formula  symmetry  case  method  remark  result
rhombohedral B7P4Sb3  #160  -  PET-OMAD-S (machine-learned potential)  -  bulk modulus 132 GPa
SrHgSi  P63/mmc  +2.4% uniaxial strain along [0001], other dimensions held  r²SCAN  without LO-TO splitting  highest zone-center phonon 255 cm-1